an O vacancy with added H near the interface of amorphous Al2O3 on amorphous In3GaZn2O8, 1.3 Å into the amorphous Al2O3 from interface 1
functional: r2SCAN
remark: one site in one model; a nearby site is lower; a lower state of another sort isn't counted; a lower structure may be missing; the passivant doesn't stay bonded at the defect; binding against interstitial H probably comes from the glass's unlike sites, not an attraction; includes a wider rearrangement of the stack; its depth differs with its charge; not checked against measurements
binding energy relative to interstitial H 5.8 Å into amorphous Al2O3, bound positive, midgap Fermi level of amorphous In3GaZn2O8: 1.23 eV